Q: What does HSE06 on r2SCAN geometries give for an O atom (bonded to 2 In and 1 Ga at 1.84 to 2.20 Å) in underdense amorphous InGaZnO4 of density 4.75 g/cm³ (quenched sample no. 7, free of defects) (remark: such values missed their lab check; a learned potential made the glass)?
A: The ¹⁷O quadrupole coupling constant (C_Q) is 5.06 MHz.

Q: What does ωB97M-V//ωB97X-D3(BJ) give for gaseous La(NH2)2⁻ (singlet, anion of: diamidolanthanum)?
A: The electronic energy difference (triplet minus singlet) is 0.66 eV.

Q: What does RPBE//rev-vdW-DF2 give for SiH3SiH(a) → SiH3(a) + SiH(a), CoSi(100), Co/Si termination?
A: The E_TS − E_IS, with the adsorbed reactant as initial state is 0.41 eV.

Q: What does rev-vdW-DF2 give for the reaction CHNH2* → CHNH* + H* on Si-terminated Mo3Si(110)?
A: The length of the breaking N-H bond in the transition state is 1.54 Å, the magnitude of the imaginary vibrational wavenumber at the saddle point, slab kept rigid is 1249 cm-1, the net QTAIM charge on the adsorbate in the transition state is -1.26 e and the ZPE correction to E_a,fwd is -0.23 eV.

Q: What does r2SCAN+rVV10 give for pyrrole adsorbed on bare cubic TaN(100), distorted (coverage 0.65 per nm², intact) (remark: the thin slab distorts; the surface is metastable, as it has a lower form)?
A: The surface deformation energy is 0.82 eV, the deformation energy of the adsorbate is 3.25 eV, the interaction energy between the deformed adsorbate and the deformed surface is -6.09 eV and the E_ads,nl (nonlocal dispersion part of the adsorption energy) is -0.54 eV.

Task: estimate the transition-state theory on optB88-vdW//r2SCAN+rVV10 result for MoF6 adsorbed on a full inhibitor layer of ethanol (bound by EtOH + OH* → C2H5O* + H2O; 5.4 per nm²), less one molecule per cell, on amorphous Al2O3 surface with an OH density of 7.2 nm⁻² (10 Pa gas pressure, 1.11 nm² cell) (remark: not checked against measurements; one patch of a glass that a learned potential made; the slab has a lower form; with estimated vibrations).
Answer: common logarithm of the fraction of sites occupied by the intact molecule at equilibrium at 400 °C, disregarding reactions -7.6

Q: What does PBE0-D3(BJ)//ωB97X-D3(BJ) give for gaseous SiHBr3 (name: tribromosilane) (remark: not checked against measurements)?
A: The AEA is 1.05 eV and the vertical detachment energy (VDE) of the anion is 2.79 eV.

Q: What does HISS give for Br on O's site in monoclinic HfO2 (P21/c) (on the O site with 3 Hf neighbours at a mean 2.08 Å, net spin 0 μB at charge +3 and 1 μB at charge +2) (remark: it has rearranged away from the named sites; a lower electronic state was found; one charge is never the lowest (negative U); the host also self-traps holes; such values missed their lab check)?
A: The vertical optical ionization energy, hole to the valence band, initial charge state +3 is 4.93 eV.

Task: estimate the rev-vdW-DF2 result for SiBrCl3* → SiBrCl2* + Cl* on the Si-terminated TaSi2(10-12) surface.
Answer: length of the breaking Si-Cl bond in the transition state 2.17 Å, magnitude of the imaginary vibrational wavenumber at the saddle point, slab kept rigid 89 cm-1, net QTAIM charge on the adsorbate in the transition state -0.23 e and ZPE correction to E_a,fwd -0.02 eV

Q: What does r2SCAN+rVV10 give for the reaction Si-O + CH3OH → Si-OCH3 + H-O of one molecule with one Si-O bond in amorphous SiO2 network (one bond selected for low E_product, r = 1.62 Å, θ(Si–O–Si) = 143°, nearest neighbors of attacked Si: 4 O, of leaving O: 2 Si) (remark: barely checked against measurements; a learned potential made the glass; probably about 0.2 eV too low, to judge by coupled cluster on molecules)?
A: The transition state energy E_TS (referenced to the free gas and pristine glass) is 0.59 eV and the E_act with respect to the molecule's most favorable state next to the bond is 1.06 eV.

Q: What does LDA give for Be-doped rock-salt MgO (6 Be replacing Mg in 16 formula units) (one SQS supercell relaxed to zero stress, P1 symmetry, pseudocubic a ≤ b ≤ c) (remark: not checked against measurements; the rock-salt cell is probably only metastable; the rock-salt cell is far from its ideal form)?
A: The length of lattice vector a is 3.952 Å, the b-axis lattice constant is 4.223 Å, the c is 4.267 Å, the V per formula unit is 17.80 Å3 and the maximum absolute deviation of the lattice angles α, β, γ from 90° is 0.5 °.

Task: estimate the PBE0-D3(BJ) on r2SCAN+rVV10 geometries result for one Ar atom in fluorosilicate glass (SiOF) with 7 atomic percent fluorine (model composition Si36F8O68) (remark: not checked against measurements; the glass is a bond-switching model).
Answer: gas permeation barrier, taken as the maximum insertion energy along the easiest path through the glass with respect to the free gas (median of 5 supercells) 0.76 eV and activation energy for diffusion, from the most stable site to the top of the easiest path through the glass (median of 5 cells) 0.97 eV

Task: estimate the ωB97M-V//ωB97X-D3(BJ) result for the gas-phase dissociative ionization e⁻ + InMeEt → InEt⁺ + CH3 + 2 e⁻ (remark: not checked against measurements).
Answer: thermochemical threshold at 0 K 8.13 eV

Q: What does ωB97M-V without VV10//ωB97X-D3(BJ) give for gaseous Ti(NH2)2 (name: diamidotitanium) (remark: not checked against measurements)?
A: The static isotropic electronic polarizability α_iso is 12.3 Å3.

Task: estimate the HSE result for the (V_O + V_La) complex in hexagonal lanthanum(III) oxide (#164) (charge -2, spin 1/2, on the O site with 4 La at a mean 2.39 Å, about Cs symmetry, nucleus: La with 6 O at 2.31 to 2.83 Å, with the most spin).
Answer: integrated spin magnetization in the atom's Voronoi volume 0.217 electrons, s-projected spin magnetization within the atom's PAW sphere 0.006 electrons, local p-channel spin population (PAW-sphere projection) 0.006 electrons, N_d↑ − N_d↓ in the atom's PAW sphere 0.057 electrons and f-orbital spin population in the atom's PAW sphere 0.005 electrons

Task: estimate the GGA-PBEsol result for the 8-formula-unit perovskite SrTiO3 cell containing 2 Al in place of Ti and 1 vacant O site (lowest arrangement found, stress-free, space group Amm2, pseudocubic axes a ≤ b ≤ c) (remark: not checked against measurements; the cell is polar, so this may be a frozen ferroelectric's response; omits the quantum motion that keeps real SrTiO3 non-polar; includes local shifts around the defects).
Answer: ionic polarisation (point-charge model, formal valences) 1.2 μC cm⁻²

Q: What does LDA give for polar orthorhombic (Pca21) HfO2 with Mg on 9.38% of the cation sites and compensating vacancies on 4.69% of the O sites (zero external stress, random alloy modelled by one Hf29Mg3O61 SQS) (remark: not checked against measurements)?
A: The unit-cell dimension a is 5.134 Å, the b lattice parameter is 4.980 Å and the lattice parameter c is 5.006 Å.

Task: estimate the rev-vdW-DF2//r2SCAN+rVV10 result for (diisopropylamino)silane adsorbed on a full inhibitor layer of butanethiol (bound by BuSH → C4H9S* + ½ H2; 5.7 per nm²) on clean ruthenium (0001) surface (surface cell area 1.57 nm²) (remark: not checked against measurements).
Answer: adsorption energy of the intact molecule, negative when bound -0.33 eV

Q: What does r2SCAN with HSE06 band edges give for the Zn_Si defect in β-trisilicon tetranitride?
A: The ZPL (e⁻ capture at q = -1) is 4.04 eV, the relaxation energy for electron capture in charge state -1 is 0.74 eV, the mean phonon energy E_ph for capture of an electron by the -1 charge state is 95 meV, the Huang–Rhys factor (lower bound) for electron capture in the -1 charge state is 7.8, the classical electron capture barrier ΔE_b (initial charge -1) is 3.68 eV and the emission bandwidth at 300 K for electron capture by a center of charge -1 is 0.64 eV.

Q: What does scalar-relativistic LDA give for a free pair of neutral nickel and selenium atoms (pair energy minus the sum of the isolated-atom energies, lowest state found) (remark: not checked against measurements)?
A: The interatomic potential at 0.25 Å is 9740.3 eV, the interatomic potential at 0.3 Å is 6412.1 eV, the interatomic potential at 0.35 Å is 4272.7 eV, the interatomic potential at 0.4 Å is 2902.0 eV, the interatomic potential at 0.45 Å is 2049.9 eV and the interatomic potential at 0.5 Å is 1496.1 eV.

Q: What does r2SCAN+rVV10 give for pseudomorphic V on bare cubic TaN(100) (remark: this method missed its lab check on wetting; depends on the slab's thickness, as the crystal is unstable; includes a change of the substrate itself; a soft, vacancy-free slab, unlike the real crystal; the slab's layers can slide, which moves energies by 0.2 eV)?
A: The energy per atom to add ML 1, referenced to strain-free bulk metal (negative if wetting) is 0.19 eV, the formation energy per atom of monolayer 2 relative to the unstrained bulk metal is -0.38 eV, the Δγ for the first monolayer, bulk-metal reference is 0.31 J m-2 and the E_b per atom at 1 ML vs. free atoms (positive = bound) is 4.72 eV.

Task: estimate the r2SCAN+rVV10 result for 3-hexyne adsorbed on amorphous WO3 with 4.1 OH per nm² (a model of tungsten's native oxide) (1.46 nm² cell) (remark: not checked against measurements; one patch of a glass that a learned potential made).
Answer: adsorption energy of the intact molecule, negative when bound -0.91 eV

Q: What does r2SCAN+rVV10 give for tetrakis(dimethylamido)molybdenum adsorbed on a full inhibitor layer of aniline (bound by aniline → C6H6N* + ½ H2; 2.0 per nm²), less one molecule per cell, on clean tungsten (110) surface (surface cell area 1.48 nm²) (remark: not checked against measurements)?
A: The adsorption energy of the intact molecule, negative when bound is -3.01 eV.

Q: What does ωB97M-V/SMD//B3LYP-D4 with no outer waters give for the aqueous conversion of [In(H2NSO3)(H2O)5]²⁺ (octahedral, singlet, ligand bound by 1 amide N) to [In(H2NSO3)(H2O)6]²⁺ (pentagonal bipyramidal, singlet, ligand bound by 1 amide N) (balanced by liquid water; ligand, in any protonation state: sulfamate) (remark: not checked against measurements)?
A: The standard free energy change ΔG° at 25 °C is 18.3 kJ/mol.